First-principles data

Formula & Space group & System & Method & Remark & Result \\
\hline
beta-Si3N4 & P63/m & Si on N's site next to a vacancy of N, charge +1, spin 1/2, on the N site with 3 Si at a mean 1.73 Å and the N site with 3 Si at a mean 1.74 Å, about C1 symmetry, nucleus: Si with 3 N at 1.73 to 1.74 Å, 3.02 Å from the atom with the most spin & HSE06 hybrid DFT & the isotropic part lacks core polarization & isotropic ²⁹Si hyperfine parameter A_iso -302 MHz; A_dip(²⁹Si) (A∥ = A_iso + 2A_dip) -24.3 MHz \\
bare Mo(110) slab & - & C atom (bonded to 3 H and N; 2.8 Å above the adsorbate-free surface's top heavy atom; one of 4 alike) of intact adsorbed Sn(NMe2)4, surface coverage 0.89 nm⁻² & RPBE ΔSCF on r2SCAN+rVV10 geometries & not checked against measurements; at best metastable, as a reacted form is lower & C 1s core-electron binding energy shift (ΔCEBE) relative to C attached to 3 H and one N in gaseous TDMASn, corrected by adding the work function of the surface without adsorbates -1.17 eV \\
Ru ad-cluster of 6 atoms on Ti(0001) & - & lowest total energy among the structures sampled, no cluster-surface reaction & r2SCAN+rVV10 & this method missed its lab check; a larger cell may hold a lower, longer shape; the slab's magnetism may be an artefact & adatom detachment energy (one atom, final state an isolated adatom) 0.40 eV \\
vapor-phase ligand metathesis of Zn(CH3)2 with SiH2Cl2 giving Zn(CH3)Cl and SiH2ClCH3 & - & - & transition-state theory with Eckart tunneling on r2SCAN-D4//ωB97X-D3(BJ) & not checked against measurements & log10 of the bimolecular rate constant in cm³/(molecule·s) at 100 °C (high-pressure limit) -27.1; log10 of the bimolecular rate constant in cm³/(molecule·s) at 200 °C (high-pressure limit) -24.4; log10 of the bimolecular rate constant in cm³/(molecule·s) at 300 °C (high-pressure limit) -22.6; log10 of the bimolecular rate constant in cm³/(molecule·s) at 400 °C (high-pressure limit) -21.3 \\
gas-phase reaction Al(N(CH3)2)2I → Al(N(CH3)2)2 + I & - & - & ωB97M(2)//PBE0-D3(BJ) & not checked against measurements & ΔH_rxn at 298 K 362.4 kJ mol⁻¹ \\
vacant O site in amorphous In–Ga–Zn oxide (In:Ga:Zn = 1:3:2) & - & simulation cell of 168 atoms, sample ID 4 & HSE06 (relaxed in HSE06) + transition-state theory with r2SCAN prefactors & a learned potential made the glass; not checked against measurements; corrected for the glass's own relaxation & lg(D / cm² s⁻¹) at 100 °C, Fermi level at EC, with trapping at charge 0 -25.8; lg(D / cm² s⁻¹) at 200 °C, Fermi level at EC, with trapping at charge 0 -20.5; lg(D / cm² s⁻¹) at 300 °C, Fermi level at EC, with trapping at charge 0 -17.0; lg(D / cm² s⁻¹) at 400 °C, Fermi level at EC, with trapping at charge 0 -14.5 \\
the gas-phase dissociative electron attachment e⁻ + ZrCp(NH2) → Zr(NH2) + Cp⁻ & - & - & r2SCAN-D4//ωB97X-D3(BJ) & not checked against measurements; a ground state's spin is unsure & minimum energy thermochemically required for the reaction at 0 K 2.87 eV \\
an isolated pair of neutral O and Sn atoms & - & lowest electronic state found, relative to the separate atoms & scalar-relativistic CCSD(T) & not checked against measurements & interaction energy ΔE_int at 0.5 Å 820.3 eV; interaction energy ΔE_int at 0.6 Å 458.5 eV; interaction energy ΔE_int at 0.7 Å 268.6 eV; interaction energy ΔE_int at 0.8 Å 163.8 eV; interaction energy ΔE_int at 0.9 Å 102.8 eV; interaction energy ΔE_int at 1 Å 64.81 eV \\
B1 LuS & - & - & r2SCAN with spin–orbit coupling + Boltzmann transport & the same calculation in r2SCAN missed its lab check; the phonons aren't converged; the mean free path is too short for Boltzmann transport to be reliable & phonon-limited electrical resistivity at 295 K 27.8 μΩ cm; phonon-limited electrical resistivity at 373 K 35.3 μΩ cm; phonon-limited electrical resistivity at 673 K 62.7 μΩ cm \\
gaseous ZrHCl2⁻ & - & triplet, anion of: dichlorohydridozirconium & r2SCAN-D4//ωB97X-D3(BJ) & the singlet is spin-contaminated, so the true gap may differ much; a ground state's spin is unsure & relative electronic energy of the singlet (triplet = 0) 0.06 eV \\
interstitial Al in amorphous Ta50Si20N30 & - & initial guess: largest voids, structure relaxed, mean across sites & PBEsol on r2SCAN geometries & not checked against measurements; a learned potential made the glass & heat of solution relative to bulk Al 0.61 eV \\
a free-standing (010) film of 6 cation layers cut from monoclinic (P21/c) HfO2 & - & in-plane lattice relaxed, with areas as cut, bare & one-shot HSE06 on r2SCAN+rVV10 orbitals and geometries & not checked against measurements & specific surface energy (mean of both faces) 1.38 J m-2; ΔE vs. bulk monoclinic (P21/c) 379.4 meV per cation \\